First-principles data

crystal & symmetry & system & functional & result \\
\hline
Al$_{6}$Mn$_{8}$Mo$_{3}$ScC$_{6}$ & #8 & double counting: fixed, bands: r2scan, kelvin: 600 & r2SCAN+DMFT at 600 K with a fixed double counting, paramagnetic & DMFT spectral gap in the paramagnetic state 0.0 eV; maximum single-axis long-lived local moment of the paramagnetic phase from DMFT 1.10 μ_B; largest unscreened (instantaneous) local moment along one axis within DMFT 2.22 μ_B \\
Pt4CuSb3 & Ibam & - & r2SCAN+rVV10 & D$_{calc}$ 13.59 g/cm^3; energy relative to competing phases 131 meV atom⁻¹; E$_{coh}$ 4.86 eV atom⁻¹; total density of states (TDOS) at E$_{F}$ 0.35 per eV per atom \\
Ru$_{5}$Ta$_{3}$ & #65 & - & r²SCAN & D$_{calc}$ 14.34 g/cm^3; energy relative to competing phases 39 meV atom⁻¹; E$_{coh}$ 7.28 eV atom⁻¹; total density of states (TDOS) at E$_{F}$ 0.57 per eV per atom \\
Mn7Ir5 & Pmmm & - & r²SCAN & computed E$_{g}$ 0.0 eV \\